Q: What does DD-r2SCANH give for a neutral N vacancy (next to 3 Ge and 1 Si) in ZrGe4SiN8 (space group R3m) (28-atom cell)?
A: The calculated HOMO-LUMO gap is 0.000 eV and the maximum site-projected spin moment is 0.136 μ_B.

Q: What does DSH give for the point defect Pd(Sc) in thortveitite (scandium pyrosilicate) (space group C2/m) (16.7% Pd)?
A: The calculated HOMO-LUMO gap is 4.541 eV, the total magnetic moment per cell is 1 μ_B and the maximum site-projected spin moment is 0.729 μ_B.

Q: What does r2SCAN give for the point defect Te(Sb) (site 2 of 4) in In8PAs3Sb4 (space group Cm) (1 in 12)?
A: The calculated HOMO-LUMO gap is 0.000 eV.

Task: estimate the HSE06 result for a neutral Xe interstitial in BaPbO3 (space group Imma) (30-atom cell).
Answer: calculated HOMO-LUMO gap 0.530 eV

Q: What does HSE06 give for the point defect As(O) (2-fold site) in shcherbinaite (divanadium pentoxide) (1 in 20)?
A: The calculated HOMO-LUMO gap is 0.964 eV, the total magnetic moment per cell is 5 μ_B and the maximum site-projected spin moment is 1.036 μ_B.

Q: What does LDA give for the point defect As(Si) (site 2 of 4) in SnSi2 (space group P2/m) (1 in 16)?
A: The calculated HOMO-LUMO gap is 0.000 eV.

Task: estimate the HSE06 result for the point defect P(Te) in MgY2Te4 (space group I41/amd) (1 in 16) (remark: doubtful: a missing or small moment may come from starting with too little spin, or none).
Answer: calculated HOMO-LUMO gap 0.000 eV

Q: What does HSE06 give for the point defect N(O) (5-fold site) in alpha-sodium monouranate (12.5% N)?
A: The calculated HOMO-LUMO gap is 1.612 eV and the maximum site-projected spin moment is 0.513 μ_B.

Q: What does DSH give for a neutral Ag-on-In antisite (site 2 of 2) in NaAgIn2Te4 (space group I-4) (32-atom cell)?
A: The calculated HOMO-LUMO gap is 0.000 eV.

Task: estimate the rMS-RPBEl result for the point defect Pb(In) (site 2 of 6) in In6Al2P7Sb (space group R3m) (1 in 18).
Answer: calculated HOMO-LUMO gap 0.000 eV

Q: What does PBEsol give for the point defect Na(Fe) (site 2 of 2) in β-iron disilicide (1 in 16)?
A: The calculated HOMO-LUMO gap is 0.000 eV.

Q: What does BLYP give for the point defect Si(In) (site 1 of 8) in In2PAs (space group Cm) (1 in 16)?
A: The calculated HOMO-LUMO gap is 0.000 eV.

Task: estimate the HSE06 result for Sn substituting for Al in CuAlSSe (space group I212121) (1 in 8).
Answer: calculated HOMO-LUMO gap 0.000 eV

Task: estimate the HSE06+D3(BJ) result for P substituting for O in AsOF (space group P21/c) (25% P).
Answer: calculated HOMO-LUMO gap 0.000 eV

Q: What does PBEsol0 give for the neutral point defect Vac(O) (site 4 of 4) in NaLaNiWO6 (space group P21/m) (40-atom cell)?
A: The calculated HOMO-LUMO gap is 1.596 eV, the total magnetic moment per cell is 6 μ_B and the maximum site-projected spin moment is 1.734 μ_B.

Task: estimate the r2SCAN result for a neutral Ba vacancy (6-fold site) in Ba3NiN2O (space group P4/mmm) (28-atom cell).
Answer: calculated HOMO-LUMO gap 0.000 eV

Q: What does HSE06 give for Sn7Ge5Si4 (space group P1)?
A: The calculated HOMO-LUMO gap is 0.000 eV.

Task: estimate the GAM result for the neutral point defect Vac(As) (site 2 of 4) in In6PAs4Sb (space group P3m1) (36-atom cell).
Answer: calculated HOMO-LUMO gap 0.000 eV

Q: What does GFN1-xTB (tight binding) give for P substituting for Si (site 6 of 6) in SnGe3Si6 (space group R3m) (1 in 42)?
A: The calculated HOMO-LUMO gap is 0.000 eV.

Task: estimate the GAM result for Mn substituting for Lu in Lu2Si2O7 (space group C2/m) (1 in 6).
Answer: calculated HOMO-LUMO gap 0.536 eV